Computed values

We ran r²SCAN on Nb2FeSi2 in Immm and found that its average spin moment per Fe atom including induced moments is 1.82 Bohr magnetons.
When manganese trifluoride (MnF₃) in P4₂/mnm, no. 136 is calculated with r2SCAN+U, the average spin moment per Mn atom including induced moments is 4 Bohr magnetons.
When CuIrTaO₆ in Pc, no. 7 is calculated with r2SCAN+U, the average spin moment per Cu atom including induced moments is 1 Bohr magnetons and the average spin moment per Ir atom including induced moments is 2 Bohr magnetons.
We ran r²SCAN on Li₃Mn₂PaSe₆ in C2/m, no. 12 and found that its average spin moment per Mn atom including induced moments is 5 Bohr magnetons.
We ran r²SCAN on Rh₂PdPt₃ in P4/mmm, no. 123 and found that its average spin moment per Rh atom including induced moments is 0.93 Bohr magnetons.
We ran r2SCAN+U on K2Ni(H2P2O7)2·2H2O in P-1 and found that its average spin moment per Ni atom including induced moments is 2 Bohr magnetons.
When PdTcI₆ in C2/m, no. 12 is calculated with r2SCAN+rVV10, the average spin moment per Tc atom including induced moments is 3 Bohr magnetons.
We ran r²SCAN on Ra2LaPtO6 in Fm-3m and found that its average spin moment per Pt atom including induced moments is 0.99 Bohr magnetons.
We ran r²SCAN on K₃AgF₇ in Cm, no. 8 and found that its average spin moment per Ag atom including induced moments is 1 Bohr magnetons.
When Ca₂TiVO₆ in P2₁/c, no. 14 is calculated with r2SCAN+U, the average spin moment per V atom including induced moments is 1 Bohr magnetons.
When La₃TiSe₆ in Cmc2₁, no. 36 is calculated with r²SCAN, the average spin moment per Ti atom including induced moments is 1 Bohr magnetons.
We ran r²SCAN on LaMn2C2 in Fddd and found that its average spin moment per Mn atom including induced moments is 2.28 Bohr magnetons.
When HoCr₄Al₈ in I4/mmm, no. 139 is calculated with r²SCAN, the average spin moment per Cr atom including induced moments is 2.96 Bohr magnetons.
When SrEuSi₂N₄ in I4̄, no. 82 is calculated with r2SCAN+U, the average spin moment per Eu atom including induced moments is 7 Bohr magnetons.
When Na₂CoGeO₄ in Pmn2₁, no. 31 is calculated with r2SCAN+U, the average spin moment per Co atom including induced moments is 3 Bohr magnetons.
We ran r2SCAN+U+rVV10 on InCrCl₆ in C2, no. 5 and found that its average spin moment per Cr atom including induced moments is 3 Bohr magnetons.
We ran r2SCAN+U on calcite-type vanadium(III) borate and found that its average spin moment per V atom including induced moments is 2 Bohr magnetons.
When MgMnV(PO₄)₂F₂ in P1, no. 1 is calculated with r2SCAN+U, the average spin moment per Mn atom including induced moments is 5 Bohr magnetons and the average spin moment per V atom including induced moments is 1 Bohr magnetons.
We ran r²SCAN on CaCrO3 in C2/c and found that its average spin moment per Cr atom including induced moments is 1.89 Bohr magnetons.
We ran r²SCAN on double perovskite NaLa₂OsO₆ and found that its average spin moment per Os atom including induced moments is 3 Bohr magnetons.
When Rb₂AgMnBr₅ in Cmc2₁, no. 36 is calculated with r2SCAN+U+rVV10, the average spin moment per Mn atom including induced moments is 5 Bohr magnetons.
We ran r2SCAN+U on Mg₅MnO₆ in C2/m, no. 12 and found that its average spin moment per Mn atom including induced moments is 5 Bohr magnetons.
When Ag₃OsBr₈ in C222, no. 21 is calculated with r²SCAN, the average spin moment per Os atom including induced moments is 2.44 Bohr magnetons.
We ran r2SCAN+U on Na2ZnMn2O6 in C2/m and found that its average spin moment per Mn atom including induced moments is 3 Bohr magnetons.
When Ba2Gd2Si4O13 in C2/c is calculated with r²SCAN, the average spin moment per Gd atom including induced moments is 7 Bohr magnetons.
When Zn₂NiMn₃O₈ in C2/m, no. 12 is calculated with r2SCAN+U, the average spin moment per Ni atom including induced moments is 2 Bohr magnetons.
We ran r2SCAN+rVV10 on Rb₂MnZr₂Se₆ in C2/m, no. 12 and found that its average spin moment per Mn atom including induced moments is 5 Bohr magnetons.
When Sr4MnFe3O12 in Im-3m is calculated with r²SCAN, the average spin moment per Mn atom including induced moments is 3.29 Bohr magnetons and the average spin moment per Fe atom including induced moments is 3.88 Bohr magnetons.
When Ti₂AuIn in P4/mmm, no. 123 is calculated with r²SCAN, the average spin moment per Ti atom including induced moments is 1.11 Bohr magnetons.
We ran r²SCAN on Zr₆MoTe₂ in P6̄2m, no. 189 and found that its average spin moment per Mo atom including induced moments is 1.06 Bohr magnetons.
When RbCuScBr₆ in P1, no. 1 is calculated with r2SCAN+U+rVV10, the average spin moment per Cu atom including induced moments is 1 Bohr magnetons.
We ran r²SCAN on Ca₂RhO₄ in Cmmm, no. 65 and found that its average spin moment per Rh atom including induced moments is 0.98 Bohr magnetons.